DFT results

Formula, Symmetry, Method, Remark, Alloy formation enthalpy from the P21/m parent compounds Cu₂HfSe₃ and Cu₂ZrSe₃ [meV/atom]
Cu₄HfZrSe₆, Pm, DFT (LDA), doubtful: it includes the strain energy of another functional's geometry, 0.116